{"formula": "K₅Rb₃Th₂Se₈", "sg": "P1", "xc": "r²SCAN", "m_e* [mₑ]": 0.54}
{"formula": "MgPb₃S₄", "sg": "R3̄m", "xc": "LDA", "remark": "doubtful: the gap is so narrow that the bands may be inverted", "m_e* [mₑ]": 0.25}
{"formula": "NaZnHgGaO₄", "sg": "I4̄", "xc": "r²SCAN", "m_e* [mₑ]": 0.20}
{"formula": "WMoSe2Te2", "sg": "C2/m", "xc": "LDA", "remark": "doubtful", "m_e* [mₑ]": 0.53}
{"formula": "LuBiO₄", "sg": "C2/c", "xc": "PBEsol", "m_e* [mₑ]": 0.24}
{"formula": "CaMgNbN3", "sg": "C2", "xc": "r²SCAN", "m_e* [mₑ]": 0.61}
{"formula": "Na₄TlI₅", "sg": "Immm", "xc": "r²SCAN", "m_e* [mₑ]": 0.91}
{"formula": "Ca6S2OCl6", "sg": "P-31m", "xc": "PBEsol+D3", "m_e* [mₑ]": 0.68}
{"formula": "MgCd2Zn2S5", "sg": "Imm2", "xc": "r²SCAN", "m_e* [mₑ]": 0.21}
{"formula": "SrGe₂I₆", "sg": "C2/m", "xc": "vdW-DF2", "m_e* [mₑ]": 0.46}
{"formula": "Mg₂V₂O₇", "sg": "C2/m", "xc": "HISS", "remark": "doubtful", "m_e* [mₑ]": 2.04}
{"formula": "HfTi₂SiC₄", "sg": "P3m1", "xc": "PBEsol", "m_e* [mₑ]": 0.60}
{"formula": "Cu₂O₃", "sg": "Fdd2", "xc": "r²SCAN", "m_e* [mₑ]": 1.14}
{"formula": "Tl₂ReBr₆", "sg": "C2/m", "xc": "SCAN", "remark": "not the ground state", "m_e* [mₑ]": 0.83}
{"formula": "MgHfO3", "sg": "R-3", "xc": "r²SCAN", "m_e* [mₑ]": 2.13}
{"formula": "ZnSiO3", "sg": "Ibam", "xc": "r²SCAN", "remark": "doubtful: the cells may differ in a second way, such as a distortion that only some of them made, so their differences needn't come from the stated change", "m_e* [mₑ]": 0.47}
{"formula": "Sr6SeTe5", "sg": "C2/m", "xc": "r²SCAN", "remark": "doubtful", "m_e* [mₑ]": 0.36}
{"formula": "CaB₂F₈", "sg": "C2/m", "xc": "rev-vdW-DF2", "m_e* [mₑ]": 0.79}
{"formula": "Ba2NiF6", "sg": "P-3m1", "xc": "PBEsol", "remark": "doubtful", "m_e* [mₑ]": 4.55}
{"formula": "Pb3Hg3SeTeS4", "sg": "Cm", "xc": "r²SCAN", "m_e* [mₑ]": 0.23}
{"formula": "VTe₂H", "sg": "R3m", "case": "2D sheet, 2 layers", "xc": "LDA", "m_e* [mₑ]": 0.62}
{"formula": "MgAg2GeSe4", "sg": "C2", "xc": "HSE06", "m_e* [mₑ]": 0.15}
{"formula": "Zn₄SeTe₃", "sg": "Cm", "xc": "PBEsol", "m_e* [mₑ]": 0.10}
{"formula": "Rb₃TaS₂Se₂", "sg": "Fmm2", "xc": "PBEsol", "m_e* [mₑ]": 1.03}
{"formula": "SrCa₃Sn₂O₈", "sg": "Amm2", "xc": "PBEsol", "m_e* [mₑ]": 0.36}
{"formula": "Ba₂SiSe₂S₃", "sg": "Cm", "xc": "MVS", "remark": "doubtful", "m_e* [mₑ]": 0.61}
{"formula": "GaAlS₂Se", "sg": "Cm", "xc": "r²SCAN", "remark": "doubtful", "m_e* [mₑ]": 0.27}
{"formula": "Ga4TeSe2S", "sg": "Pm", "xc": "HSE06+D3(BJ)", "m_e* [mₑ]": 0.26}
{"formula": "NpO₂F₂", "sg": "R3̄m", "case": "2D sheet, 3 layers", "xc": "rVV10", "remark": "doubtful: the gap is so narrow that the bands may be inverted", "m_e* [mₑ]": 6.80}
{"formula": "Ba₂AuN", "sg": "R3̄m", "xc": "r2SCAN+D4", "m_e* [mₑ]": 0.25}
{"formula": "Hf₃Zr₂S₄Se₆", "sg": "Cm", "case": "2D sheet, 1 layer", "xc": "rVV10", "remark": "doubtful", "m_e* [mₑ]": 0.38}
{"formula": "Ca2SnTe3", "sg": "Immm", "xc": "r2SCAN+rVV10+SOC", "m_e* [mₑ]": 0.13}